{"compound": "cubic Ca-La-Cu-Zn compound CaLaCuZn", "space_group": "F-43m, cubic", "method": "r2SCAN", "bulk modulus B0 [GPa]": 48}
{"compound": "monoclinic scandium zirconium nitride Sc6Zr2N", "space_group": "C2/c, monoclinic", "method": "r2SCAN", "bulk modulus B0 [GPa]": 75}